Calculated properties

| Formula | System | Method | Remark | Gain in integrated IR intensity per cell, taken as that of one line of matching height [km/mol] |
|---|---|---|---|---|
| (101) surface of α-cristobalite SiO₂ with 4.9 Q³ silanols/nm² | gain peak (mostly the O-H stretch of weakly hydrogen-bonded OH bonded to Si; the lower in wavenumber of 2 such) in the infrared difference spectrum (after less before, reacting groups only, field normal to the surface, 20 cm-1 line width) of the step O-MoOCl3* + H2O → O-MoOCl2(OH)* + HCl (earlier: MoOCl4 binds at O-H and loses Cl as HCl), cell area 1.6 nm² | r2SCAN+rVV10 | not checked against measurements; the product may have lower forms | 66 |
| (0001) face of beta-Si₃N₄ carrying 6.0 NH₂ sites and 6.0 NH sites per nm² | gain peak (mostly the N-H stretch of hydrogen-bonded NH2 bonded to Si; the higher in wavenumber of 2 such) in the infrared difference spectrum (after less before, reacting groups only, field normal to the surface, 20 cm-1 line width) of the step N-HfCl(NH2)2* + NH3 → N-Hf(NH2)3* + HCl (earlier: HfCl4 binds at N-H and loses Cl as HCl, then NH3 replaces the grafted group's Cl with NH2, releasing HCl (twice)), cell area 1.5 nm² | r2SCAN+rVV10 | not checked against measurements; the product may have lower forms | 28 |
| Si(100)-(2×1):H with one H bonded to each Si of every dimer | gain peak (mostly the antisymmetric deformation of CH3 bonded to O) in the infrared difference spectrum (after less before, reacting groups only, field normal to the surface, 20 cm-1 line width) of the step Si-H* + Hf(OMe)4 → Si-Hf(OMe)3* + MeOH, cell area 1.2 nm² | r2SCAN+rVV10 | not checked against measurements; the product may have lower forms | 12 |
| bare Ru(0001) | gain peak (mostly the symmetric C-H stretch of CH2 bonded to N and Ru) in the infrared difference spectrum (after less before, reacting groups only, field normal to the surface, 20 cm-1 line width) of the step NMe2* → MeN=CH2* + H* (earlier: NMe2 is adsorbed alone), 1.0 nm² cell | r2SCAN+rVV10 | not checked against measurements; the product may have lower forms | 12 |
| otherwise H-covered Ge(001)-2×1, with its top layer of Si | gain peak (mostly the antisymmetric stretch of H bonded to two Si) in the infrared difference spectrum (after less before, reacting groups only, field normal to the surface, 20 cm-1 line width) of the step Cl* + H* → HCl(g) (with both atoms from the first of two neighbouring top atoms that aren't dimerised (SiH-Cl and SiH-H); each site atom also has an outer H), 2.6 nm² cell | r2SCAN+rVV10 | not checked against measurements; the product may have lower forms | 2.2 |